Computed values

We ran the study of a defect in HSE06 (on r²SCAN's structures) on a Se_As center in Hg(HF)(AsF6)2 (space group P2_1/c) and found that its HSE06 acceptor ionisation energy of the defect, measured from the top of the valence band is 3.85 eV, its HSE06 depth of the defect's deepest level from the nearer band edge is 1.83 eV and its HSE06 donor transition level of the dopant below the conduction-band minimum is 1.83 eV.